4H-polytype SiC(0001) with every topmost Si atom bearing one OH, ordered monolayer of the aminosilane C14H16F17NSi (O-H* + R-SiMe2(NMe2) → O-SiMe2R* + HNMe2, R = 1H,1H,2H,2H-perfluorodecyl), 2.44 molecules/nm², 1 per cell
functional: r2SCAN+rVV10 on rev-vdW-DF2 geometries
remark: this kind of calculation missed its lab check; on the hexagonally stacked one of this polytype's two terraces; such changes were mostly too negative; the uncoated slab has two close forms, which differ in work function
change in work function on coating (the step in the vacuum level, with no band bending): 0.50 eV

(110) surface of NiF2, reaction Ni* + 2 F* + 2 NH3(g) → Ni vacancy + NiF2(NH3)2(g) at a top Ni atom (originally bonded to 5 F), 1.20 nm^2 surface supercell
functional: RPBE//r2SCAN+rVV10
remark: not checked against measurements; a structure isn't fully relaxed; another spin state is close in energy
overall reaction energy per atom removed: 0.85 eV

palladium [Fm-3m], shear plane (111), shear direction [-1-12], remaining stresses zero
functional: DFT (r2SCAN)
remark: a lower, probably false magnetic state was set aside
strain normal to the plane (at 1.4% shear strain): 0.0 %
strain normal to the plane (at 3.5% shear strain): 0.1 %
strain normal to the plane (at 7% shear strain): 0.5 %

α-cristobalite SiO2(101) with 4.9 single silanols per nm², etch step (*O)3SiF + HF(g) + HF(g) → (*O)2SiF2 + *OH + HF(g) (HF breaking the Si-O back bond, with a second HF as the proton's relay), 1.63 nm² cell
functional: ωB97M-V//r2SCAN+rVV10
remark: not checked against measurements; a better way to the gas may need less
desorption energy of the gaseous product: 0.37 eV

InAl3As4 [P-43m], C at an interstitial site, atomically ordered alloy
functional: DD-RSH-CAM
distance from the C atom to its nearest neighbour, Al (charge +1): 1.88 Å
distance from the C atom to its nearest neighbour, As (charge 0): 1.92 Å
distance from the C atom to its nearest neighbour, Al (charge -1): 1.91 Å
distance from the C atom to its nearest neighbour, Al (charge -2): 1.92 Å

F dopant at the O site of amorphous In-Ga-O with cation ratio In:Ga = 1:5, at an O site with original bond lengths of 1.87 and 1.89 Å (Ga–O) and 2.13 Å (In–O)
functional: HSE06 (relaxed in HSE06)
remark: a learned potential made the glass; not checked against measurements; one site in one model
Fermi level, counted upwards from the conduction band minimum, at which the ion takes two electrons and parts into a neutral O vacancy and a distant ion (charge +1): 0.38 eV

clean (10-10) facet of AlN, ordered monolayer of the alcohol C10H5F17O (R-OH → RO* + H*, R = 1H,1H,2H,2H-perfluorodecyl, H* on a surface anion), 2.16 molecules/nm², 1 per cell
functional: BEEF-vdW on rev-vdW-DF2 geometries
remark: not checked against measurements
reaction energy per molecule (from the uncoated surface and the gas, negative if favourable): -3.74 eV

elementary step CHCCCO* + * → CHCC* + CO* on Ir(100)
functional: RPBE//rev-vdW-DF2
activation barrier from the adsorbed reactant: 0.45 eV

anatase titanium dioxide, complex formed by a substitutional Y impurity at the Ti site and H at an interstitial site, charge +1, spin 1/2, about Cs symmetry, nucleus: O with 3 Ti at 1.92 to 1.99 Å, 2.69 Å from the atom with the most spin, mean of 2 alike
functional: r2SCAN on HSE06 geometries
remark: a lower, rearranged state exists; in a test radical the isotropic part was over 25% off the all-electron value
isotropic ¹⁷O hyperfine coupling a: -11.8 MHz
axial ¹⁷O hyperfine coupling b (A∥ = a + 2b): -7.93 MHz

β-Si3N4(10-10) with 4.5 NH2 and 4.5 NH per nm², etch step (*N)2Si(OH)2 + H2O(g) → (*N)Si(OH)3 + *NH (H2O breaking the Si-N back bond; once the site has reacted with 1 H2O), 1.32 nm² cell
functional: RPBE//r2SCAN+rVV10
remark: r2SCAN+rVV10 missed its lab check on barriers; a lower path may exist
activation barrier (from the adsorbed state): 2.30 eV
transition-state energy (relative to the separated reactants): 2.05 eV
reverse barrier: 1.81 eV

2H-molybdenum disulphide, complex formed by a substitutional O impurity at the S site and a substitutional Ti impurity at the Mo site, 2H phase, at the experimental lattice parameters, q = 0
functional: DFT (r2SCAN)
Bader charge of S (one atom 2.4 Å from the defect's centre): -0.69 e
Bader charge of Mo (mean over 2 atoms 2.4 Å from the defect's centre): 1.40 e
Bader charge of S (mean over 2 atoms 2.7 Å from the defect's centre): -0.72 e
Bader charge of S (mean over 2 atoms 3.2 Å from the defect's centre): -0.71 e
Bader charge of Mo (mean over 2 atoms 3.4 Å from the defect's centre): 1.26 e
Bader charge of S (mean over 2 atoms 3.4 Å from the defect's centre): -0.64 e

monoclinic HfO2(-111) fluorinated to 18.3 F atoms/nm², surface Hf atom (bonded to 4 F and 4 O; 2.2 Å below the adsorbate-free surface's top heavy atom) beside intact adsorbed ClF3, at a coverage of 0.76/nm²
functional: HSE06 ΔSCF on r2SCAN+rVV10 geometries
remark: its lab check passed, but had no case like this; the surface is metastable, as it has a lower form; partly dissociated, with a bond stretched by over 18%; a bond of the surface opens; less sure for a transition metal in a compound
core-level Hf 4f7/2 binding-energy shift (relative to the substrate's own line): 0.99 eV

Mo adatom at a close-packed Nb(110) step
functional: transition-state theory on r2SCAN+rVV10 with PBEsol's prefactor
remark: this method missed its lab check on barriers; the adatom is metastable, as it's lower once it enters or rearranges the surface; the slab's magnetism may be an artefact; the prefactor is assumed, and may be tenfold off; only a scale, as the barrier is under 3 kT
rate per path of descending the step by exchange (400 °C): 8.9e+10 s⁻¹

an extra Ge atom in amorphous SiO2 with one OH group to six Si, Fermi level at mid-gap
functional: DD-PBE0 on r2SCAN geometries
remark: not checked against measurements; the glass is a bond-switching model; no lower charge was tried
most stable charge state: 0.00 e

a-InZnO (In:Zn = 1:5), H atom (neighbours Zn at 1.67 Å (which has 3 O), Zn at 1.69 Å (3 O); nearest O at 2.57 and 2.61 Å) at an O vacancy holding one H (charge +1; as H on metal; the missing O was bonded to 4 Zn; nearest metals Zn at 1.9 Å, Zn at 2.0 Å, Zn at 2.2 Å, Zn at 2.3 Å and Zn at 2.7 Å)
functional: DFT (r2SCAN)
remark: such values missed their lab check, which had only other elements; a learned potential made the glass
quadrupole coupling C_Q of ²H: 0.056 MHz
field-gradient asymmetry η: 0.57

reaction Ru(cymene)(chd)* + O* → Ru(cyclo[C(C(CH3)2)CHCHC(CH3)CHCH])(chd)* + OH* on Ru(0001) precovered with 5.0 O per nm², 1.59 nm² cell, chd: 1,3-cyclohexadiene, cymene: p-cymene
functional: harmonic transition-state theory on rev-vdW-DF2
remark: this method missed its lab check on clean surfaces' barriers; may be too fast, as any rise to the separated fragments isn't counted
log10 of the forward rate constant in s⁻¹ (200 °C, per site at unit coverages): -2.8
log10 of the forward rate constant in s⁻¹ (300 °C, per site at unit coverages): 0.1
log10 of the forward rate constant in s⁻¹ (400 °C, per site at unit coverages): 2.1